Simulation summary

Compound  Space group  Case  Theory  Remark  Magnetic moment [μB/atom]
orthorhombic NiCrY₂Ge₄  Amm2, no. 38  -  DFT (LDA)  not the ground state  0.36
monoclinic GaIrCa₂O₆  C2/m, no. 12  -  hybrid DFT (HSE06)  -  0.20
orthorhombic MnAg₂BaS₄  I222, no. 23  +2.25% shear deformation between [001] and [100]  DFT (r2SCAN)  -  0.40
tetragonal CrMn₂Se₄  P4̄2m, no. 111  lattice fixed to that of Cu₂CrSe₄  r²SCAN+rVV10  -  1.43
orthorhombic MnK₂S₂  Ibam, no. 72  uniaxial strain ∥ [100]: +1.5%  r²SCAN0  -  1.00
monoclinic V₃CaO₈  C2/m, no. 12  -  DFT-PBEsol  -  0.08
monoclinic VTa₂ZrS₈  P2/m, no. 10  -  r²SCAN+rVV10  -  0.17
trigonal PbFe₅  P3̄m1, no. 164  moments aligned ferromagnetically  DFT (r2SCAN)  -  2.25
Cs4CrTe4  I-42m  -  hybrid DFT (HSE06)  -  0.22
GdZn2SiGe  I4mm  -  DFT-PBEsol  -  1.39
CrTi2HfN4  R3m  at 4 GPa  DFT (r2SCAN)  -  0.29
Tl2PuCl6  P-3m1  -  HISS  -  0.44